Calculated properties

r²SCAN predicts that SnSi₃O₈ in P2, #3 has a mixing energy relative to SnO₂ and SiO₂ in the Pbcn structure of 83.64 meV per atom.